Compound, Symmetry, Functional, Electric field gradient Vzz at B [×10²¹ V/m²], η of the EFG at B, Magnitude of the B quadrupole coupling constant [MHz], Highest pure quadrupole resonance frequency of boron [MHz], Electric field gradient Vzz at I [×10²¹ V/m²], η of the EFG at I
triclinic C9H12BIO5, P-1, r2SCAN+rVV10, 3.06, 0.35, 3.01, 1.53, 112, 0.15